At the r²SCAN+rVV10 level, Tl2Cd3Te4 (P-4m2) shows a magnetic moment per atom of 0.00 μ_B/atom.
According to r²SCAN+U, CrVF4 (P21/c) has a magnetic moment per atom of 1.17 μ_B/atom.
At the r²SCANh level, Lu3Hf4Nb3O20 (P-1) shows a magnetic moment per atom of 0.00 μ_B/atom.
At the r²SCAN level, NbMn2Co4Ge (P4/mmm) shows a magnetic moment per atom of 1.37 μ_B/atom.
At the PBEsol level, HoHg2 (P6/mmm) (remark: 4f moments left out) shows a magnetic moment per atom of 0.00 μ_B/atom.
According to r²SCAN+rVV10, Cs2AgAuCl6 (P4/mbm) has a magnetic moment per atom of 0.00 μ_B/atom.
At the r²SCAN+U level, Li3Cr2TiO6 (C2/m) shows a magnetic moment per atom of 0.00 μ_B/atom.
At the PBE level, SrRu6AlAs3 (P-6m2) shows a magnetic moment per atom of 0.00 μ_B/atom.
At the r²SCAN level, Pt7In (Fm-3m) shows a magnetic moment per atom of 0.00 μ_B/atom.
According to r²SCAN+U, K3Cr4F12 (R-3m) has a magnetic moment per atom of 0.79 μ_B/atom.
At the HSE06 level, BaSr2Al2HfO8 (P-3) shows a magnetic moment per atom of 0.00 μ_B/atom.
According to PBE, Rb3Bi2Br9 (P-3m1) has a magnetic moment per atom of 0.00 μ_B/atom.
According to PBEsol, FePd2Se2 (Ibam) has a magnetic moment per atom of 0.00 μ_B/atom.
At the r²SCAN+rVV10 level, Cs2MnCrS4 (C2) shows a magnetic moment per atom of 0.00 μ_B/atom.
According to r²SCAN, Cs2CaGeBr6 (Fm-3m) has a magnetic moment per atom of 0.00 μ_B/atom.
According to r²SCAN+U, Ca2CrO4Cl (Pbcm) (remark: the magnetic order is undecided) has a magnetic moment per atom of 0.12 μ_B/atom.